Simulation summary

## Zn3CdO4 (P-43m)
TPSS results
remark: doubtful: it includes the strain energy of another functional's geometry
formation energy: -1.29 eV atom⁻¹

## Sn2GeTe3 (P-3m1)
PBEsol results
formation energy: -0.23 eV atom⁻¹

## CdCa3F8 (Pm-3m)
PBE+D3 results
formation energy: -3.70 eV atom⁻¹

## Ga2Sn2O5 (P-3m1)
vdW-DF-cx results
remark: doubtful: it includes the strain energy of another functional's geometry
formation energy: -1.35 eV atom⁻¹

## GePb2C3 (C2/m)
optB86b-vdW results
remark: doubtful: it includes the strain energy of another functional's geometry
formation energy: 0.98 eV atom⁻¹

## Cd8S5Se3 (P3m1)
PBEsol results
formation energy: -0.61 eV atom⁻¹

## Al2Ga3Ni2Pd11 (C2/m)
PBE results
formation energy: -0.54 eV atom⁻¹

## ZnSnO2 (Cmc21)
MACE-MPA-0 (machine-learned potential) results
remark: doubtful: it includes the strain energy of another functional's geometry
formation energy: -1.27 eV atom⁻¹